DFT results

| formula | symmetry | system | theory | remark | result | measured |
|---|---|---|---|---|---|---|
| molybdenum mononitride | P6₃/mmc, #194 | -1% biaxial strain in the (0001) plane | revPBE | - | density of states at the Fermi level 0.377 states/eV per atom; energy relative to the unstrained cell 4.592 meV/atom; mean in-plane stress, positive in tension -7.256 GPa | - |
| K₂TlSbBr₆ | Fm3̄m, #225 | - | PBEsol | - | volume 38.9 Å³ per atom | - |
| C15 MgZn2 | Fd-3m | - | r2SCAN | - | density of states within about 0.2 eV of the Fermi level 0.215 states/eV per atom | - |
| HfTiC₂ | Cm, #8 | - | r2SCAN | - | density of states within about 0.4 eV of the Fermi level 0.131 states/eV per atom | - |
| ZnAl | R3̄m, #166 | - | LDA | - | density of states within about 0.2 eV of the Fermi level 0.294 states/eV per atom; mean Fermi velocity 14.54 10⁵ m/s | - |
| CsCl-type ruthenium monosilicide | - | - | RPBE | - | volume 12.8 Å³ per atom | - |
| W₃TaSi₅ | Cm, #8 | - | rev-vdW-DF2 | - | volume 14.6 Å³ per atom | - |
| GeBi₂SeTe₃ | - | atomically thin sheet | PW91 | - | computed smallest direct gap 0.547 eV | - |
| KLaRu₂O₆ | Amm2, #38 | +4.5% biaxial strain in the (001) plane, other dimensions held | rev-vdW-DF2 | - | energy relative to the unstrained cell 62.33 meV/atom; mean in-plane stress, positive in tension 16.02 GPa | - |
| La₂ScAlO₆ | I4/m, #87 | +1% uniaxial strain along [100] | MACE-MPA-0 (machine-learned potential) | - | energy relative to the unstrained cell 0.834 meV/atom; uniaxial stress, positive in tension 2.181 GPa | - |
| PtNiTe₂ | R3m, #160 | +2.25% biaxial strain in the (0001) plane | PBE+D3(BJ) | - | lattice constant a 3.968 Å; lattice constant c 18.45 Å; density 10.08 g/cm³; mean distance to the nearest neighbour 2.564 Å; shortest distance from Pt to its first shell of neighbours 2.611 Å; longest distance from Pt to its first shell of neighbours 2.633 Å | - |
| Zr₂CN | P3̄m1, #164 | - | RPBE | doubtful: it includes the strain energy of another functional's geometry | formation energy -1.28 eV per atom | - |
| Al3InN4 | Pm-3m | - | PBEsol+D3(BJ) | doubtful | hole mass (harmonic mean over directions) 0.392 m_e | - |
| ZrSnSSe3 | P3m1 | - | r2SCAN+D3(BJ) | - | computed band gap 0.87 eV | - |
| KLiNbCl₆ | F4̄3m, #216 | - | SevenNet-l3i5 (machine-learned potential) | without LO-TO splitting | highest zone-center phonon 331 cm⁻¹ | - |
| MgZnCl₄ | C2/m, #12 | +1.6% biaxial strain in the (100) plane, other dimensions held | PBEsol+D3 | - | energy relative to the unstrained cell 3.568 meV/atom; mean in-plane stress, positive in tension 1.613 GPa | - |
| RuCoNi | P3m1 | - | WC | - | density of states within about 0.2 eV of the Fermi level 1.430 states/eV per atom; mean Fermi velocity 3.003 10⁵ m/s; spin polarisation near the Fermi level -19.65 %; largest spin moment on one atom 1.330 μB | - |
| h-scandium nitride | P6₃/mmc, #194 | started as wurtzite | HSEsol | - | computed band gap 1.39 eV | ScN (Fm-3m): band gap 0.9 eV |
| TaWSe₄ | P3̄m1, #164 | +1% biaxial strain in the (0001) plane | LDA | - | computed band gap 0.00 eV | - |
| ScGaO3 | R-3 | - | LDA | - | computed smallest direct gap 4.134 eV | - |
| Sn₂BiTaO₆ | R3̄, #148 | on the lattice of Pb2BiTaO6 | r2SCAN | - | mean distance to the nearest neighbour 2.112 Å; mean distance from the Sn site to its 6 nearest neighbours 2.472 Å | - |
| HgTe | P3221 | +1.5% biaxial strain in the (0001) plane | r2SCAN | - | energy relative to the unstrained cell 0.961 meV/atom; mean in-plane stress, positive in tension 0.294 GPa | - |
| LiFeP | P4/nmm, #129 | - | rSCAN | - | density of states within about 0.2 eV of the Fermi level 0.480 states/eV per atom | - |
| Ga₂Al₃P₃As₂ | R3m, #160 | +1.5% biaxial strain in the (0001) plane | PBE | - | volume 22.4 Å³ per atom | - |